Simulation summary

| compound | space group | case | theory | vacuum work function [eV] |
|---|---|---|---|---|
| Cu3Sn | P63/mmc | (10-10) surface, 4.8 Å film | r²SCAN | 4.40 |